r²SCAN+rVV10 gives the (1 1 1) face of phosphorus trifluoride (Pnma, No. 62) (remark: perhaps lowered by a distortion) a surface energy of 0.07 J/m².
GGA-PBEsol predicts that the (1 1 5) face of Fe4RuSi5 (Pmma, No. 51) (spin polarisation off) has a surface energy of 1.90 J/m².